When Co2Fe2Ni3 [#8] is calculated with BEEF-vdW, the density of states within about 0.2 eV of the Fermi level is 1.032 states/eV per atom, the spin polarisation near the Fermi level is -72.08 % and the largest spin moment on one atom is 2.666 μB.
When LaY4AlO9 [#8] is calculated with DFT-r2SCAN (remark: doubtful), the mean electron mass is 0.91 electron masses.
When HfTi4Se5Te5 [P3m1] is calculated with rev-vdW-DF2, the density of states within about 0.4 eV of the Fermi level is 0.492 states/eV per atom.
When strontium tungstate [#13] is calculated with DFT-r2SCAN (remark: doubtful), the mean electron mass is 2.66 electron masses.